Simulation summary

diplatinum silicide (I4/mmm), (1 0 0) slab, 4.0 Å film | PET-OMat-S (machine-learned potential) | specific surface energy: 1.47 J/m²
LaSO (Cmce), (1 1 0) slab, 10.7 Å film | HSE06@PBE | calculated direct band gap: 3.003 eV
CaF2-type nickel disilicide | DFT-PBEsol | average DOS within approximately ±0.2 eV of the Fermi level: 0.306 states/eV per atom | Fermi velocity averaged over the Fermi surface: 6.857 10⁵ m/s
PdTiSi2 (P21/m) | PET-MAD-S 1.6 (machine-learned potential) | cell volume per atom: 14.9 Å3/atom